wurtzite boron arsenide (P6_3mc) by r²SCANh => E_form -0.11 eV/atom
LiMoIn26P26 (F-43m) by r²SCAN+rVV10 => E_form -0.22 eV/atom
BaNbF6 (R-3) by HSE06 => computed band gap 2.23 eV
Ba3Ge8Si4O27 (C2) by HSE06 => E_form -2.32 eV/atom
Ti7WRu6 (R-3), (11-20) face by r²SCAN => surface energy per unit area 2.90 J/m²
Ga38As33 (P31m) by r²SCAN+rVV10 => magnetization M 0.00 μB per atom
LiCd3InS5 (Pm), (001) surface by HSE06, as a correction to r²SCAN+rVV10 => HSE06 ionization potential of the most stable surface 7.02 eV, EA (HSE06) 5.06 eV
LiHf2N3 (Immm), (150) face by r²SCAN => surface energy per unit area 1.55 J/m²